NaSrYH<sub>6</sub> (space group P-6, No. 174) by DFT (r2SCAN) -> net magnetization 0.0 μB/atom
Y<sub>4</sub>Ni<sub>2</sub>Zn<sub>3</sub> (space group P2/m, No. 10) by DFT (r2SCAN) -> net magnetization 0.0 μB/atom
Ru2FeSn (space group Fm-3m) by DFT (r2SCAN) -> net magnetization 1.1 μB/atom; vs experiment: saturation moment per atom = 0.825 μB (Heusler, 77 K, in a field of 7 kOe)
B2 ScMg by DFT (r2SCAN) (remark: the magnetic order is undecided) -> net magnetization 0.0 μB/atom
V8Al3 (space group C2/m) by DFT (r2SCAN) -> net magnetization 0.0 μB/atom
MnRuGa<sub>2</sub> (space group P4/mmm, No. 123) by DFT (r2SCAN) -> net magnetization 0.0 μB/atom
Ti<sub>2</sub>VO<sub>4</sub> (space group C2/m, No. 12) by r²SCANh -> net magnetization 0.0 μB/atom
Nb<sub>3</sub>NiSi<sub>3</sub> (space group C2/m, No. 12) by DFT (r2SCAN) -> net magnetization 0.0 μB/atom
ZrPdPb (space group P6<sub>3</sub>/mmc, No. 194) by r²SCANh -> net magnetization 0.0 μB/atom
ScGaO3 (space group C2/m) by PBE0 -> net magnetization 0.0 μB/atom
tetragonal SrCuO<sub>2</sub> by DFT (r2SCAN) -> net magnetization 0.0 μB/atom
Fe<sub>4</sub>CoGa (space group P3m1, No. 156) by DFT (r2SCAN) -> net magnetization 2.1 μB/atom
HfFe<sub>6</sub>Ga<sub>6</sub> (space group Immm, No. 71) by DFT (r2SCAN) -> net magnetization 1.1 μB/atom
trigonal GeSb<sub>4</sub>Te<sub>7</sub> by r²SCAN+rVV10 -> net magnetization 0.0 μB/atom
Cd3Al2Se6 (space group R3) by DFT (r2SCAN) -> net magnetization 0.0 μB/atom
FeVTe<sub>3</sub> (space group P2<sub>1</sub>/m, No. 11) by r²SCAN+rVV10 -> net magnetization 0.0 μB/atom
Y<sub>3</sub>Ge<sub>7</sub> (space group Cmmm, No. 65) by DFT (r2SCAN) -> net magnetization 0.0 μB/atom
Ti4H5 (space group P-42m) by DFT (r2SCAN) -> net magnetization 0.0 μB/atom
GeF<sub>4</sub> (space group I-43m, No. 217) by r²SCAN+rVV10 -> net magnetization 0.0 μB/atom
AgCrO4 (space group P-1) by hybrid DFT (HSE06) (remark: the magnetic order is undecided) -> net magnetization 0.0 μB/atom
Fe<sub>4</sub>Al<sub>3</sub>Si (space group I4/mmm, No. 139) by DFT (r2SCAN) -> net magnetization 0.0 μB/atom
ferberite (FeWO<sub>4</sub>) (space group P2/c, No. 13) by r²SCAN+U -> net magnetization 0.0 μB/atom
Al<sub>2</sub>V<sub>2</sub>O<sub>7</sub> (space group C2/c, No. 15) by r²SCAN+U (remark: the magnetic order is undecided) -> net magnetization 0.2 μB/atom
SrPbMnS<sub>4</sub> (space group Fdd2, No. 43) by r²SCAN+U -> net magnetization 0.0 μB/atom